Computed values

When SrCaCdPb (F-43m) is calculated with DFT-r2SCAN, the bulk modulus is 33 GPa.
When LaNiO3 (rhombohedral, R-3c) is measured, the density is 7.219 g/cm³. We ran DFT-r2SCAN on LaNiO3 (Pnma, No. 62) and found that its density is 7.23 g/cm³, its energy above competing phases is -73 meV/atom, its cohesive energy is 5.91 eV/atom and its states at Fermi level is 0.11 per eV per atom.
When CsTlCa2Br6 (Fm-3m) is calculated with HSEsol, the calculated least direct gap is 4.52 eV, the calculated band gap with spin-orbit coupling is 3.97 eV, the density is 4.19 g/cm³ and the energy above competing phases is 44 meV/atom.
We ran DFT-PBE on Pu4Ru3Hg2 (P-3m1, No. 164) and found that its density is 14.59 g/cm³, its energy above competing phases is 47 meV/atom, its cohesive energy is 3.90 eV/atom and its states at Fermi level is 2.84 per eV per atom.
When KGdGeSe4 (P21) is calculated with DFT-PBE, the largest atomic moment is 6.91 μB, the magnetisation is 0.00 T and the lead of parallel spins over the best other order is -1 meV per magnetic atom.
We ran DFT-r2SCAN on Th2Ti2Fe15 (R-3m, No. 166) and found that its energy of formation is -0.04 eV per atom.
When Rb2CuGaI6 (P1) is calculated with DFT-HSE06, the calculated band gap is 2.35 eV.
We ran DD-r2SCANH with spin-orbit coupling on NaCu3S2 (C2/m) and found that its excess of the least direct gap over the band gap by DD-r2SCANH is 0.13 eV.